First-principles data

W2GeSi3 in P4/nmm / PBEsol / lowest optical-branch frequency at the BZ center (negative for an imaginary mode): 132.4 cm^-1 / phonon-limited basal-plane resistivity at room temperature: 17.92 μΩ cm / phonon-limited electrical resistivity ρc at room temperature: 10.57 μΩ cm / λ: 0.108 / electron mean free path at room temperature: 32.05 nm
TaPt2 in Immm / rev-vdW-DF2 / lowest optical-branch frequency at the BZ center (negative for an imaginary mode): 108.8 cm^-1
SrCaAuAs in F-43m / LDA / lowest optical-branch frequency at the BZ center (negative for an imaginary mode): 66.61 cm^-1
KIrS2 in P-3m1 / PBEsol / lowest optical-branch frequency at the BZ center (negative for an imaginary mode): 98.94 cm^-1 / average electronic part of the relative permittivity: 8.866 / directionally averaged long-wavelength refractive index: 2.978
CdZn2SeTe2 in P2, uniaxial strain ε = +2.4% along [010] / PBEsol / lowest optical-branch frequency at the BZ center (negative for an imaginary mode): 22.99 cm^-1
PbPtO4 in I41md / PBEsol / lowest optical-branch frequency at the BZ center (negative for an imaginary mode): -124.7 cm^-1
Pb3CdSe4 in C2/m / PET-OMAD-S (machine-learned potential) / lowest optical-branch frequency at the BZ center (negative for an imaginary mode): 44.98 cm^-1
SnGeSiO6 in P312, (0001) in-plane biaxial strain of -3% / SevenNet-l3i5 (machine-learned potential) / lowest optical-branch frequency at the BZ center (negative for an imaginary mode): 218.7 cm^-1
SrCu2Sn2 in C2/m, +2% uniaxial deformation along [001], cell otherwise fixed / HSE06 / lowest optical-branch frequency at the BZ center (negative for an imaginary mode): 89.12 cm^-1
V3AuCu in I4mm / PET-OMat-S (machine-learned potential) / lowest optical-branch frequency at the BZ center (negative for an imaginary mode): 109.6 cm^-1
Cd3ZnSe3Te in Pm, -2.4% biaxial strain in the (010) plane / Stillinger-Weber (force field) / lowest optical-branch frequency at the BZ center (negative for an imaginary mode): 68.32 cm^-1
LaCu2InO4 in P-3m1, +3% (0001) biaxial strain, out-of-plane dimension fixed / HSE06 / lowest optical-branch frequency at the BZ center (negative for an imaginary mode): 37.52 cm^-1